{"compound": "Mg-Y-Sn compound Mg14YSn", "space_group": "P-6m2", "system": "H_i^0 defect, 32-atom cell", "method": "r2SCAN", "displacement d_max of the most displaced host atom [Å]": 0.091}
{"compound": "titanium nickel silicide Ti3Ni2Si3", "space_group": "Cmcm", "system": "V_Ti^0 defect (15-fold site), 48-atom cell", "method": "r2SCAN", "displacement d_max of the most displaced host atom [Å]": 0.204}